Simulation summary

PdTe2Cl6 (P-1) / r²SCAN+rVV10 / bulk modulus B<sub>0</sub> 14 GPa
K<sub>3</sub>WN<sub>3</sub> (C2/m, monoclinic) / r2SCAN / bulk modulus B<sub>0</sub> 39 GPa
CoTe (P63/mmc) / r2SCAN / bulk modulus B<sub>0</sub> 81 GPa
Cu3Au (I4/mmm) / r2SCAN / bulk modulus B<sub>0</sub> 161 GPa [measured: Cu3Au (phase not stated): bulk modulus = 151.8 GPa (300 K, cubic, from single-crystal elastic constants)]
ordered Mg<sub>0.2</sub>Cd<sub>0.8</sub>Te (I-4m2, tetragonal) / r²SCAN+rVV10 / bulk modulus B<sub>0</sub> 42 GPa
Mo4N2H (P-3m1) / r2SCAN / bulk modulus B<sub>0</sub> 323 GPa
MoZn3 (Pm-3m) / PBEsol / bulk modulus B<sub>0</sub> 158 GPa
CaN<sub>4</sub> (P4/mbm, tetragonal) / r2SCAN / bulk modulus B<sub>0</sub> 55 GPa
MnCuSn<sub>4</sub> (P4/mcc, tetragonal) / r2SCAN / bulk modulus B<sub>0</sub> 57 GPa
RbFeF<sub>6</sub> (R-3, rhombohedral) / r²SCAN+U / bulk modulus B<sub>0</sub> 19 GPa
LiLaMg<sub>2</sub> (Fm-3m, cubic) / r2SCAN / bulk modulus B<sub>0</sub> 29 GPa
SrNi2P2 (I4/mmm) / r2SCAN / bulk modulus B<sub>0</sub> 82 GPa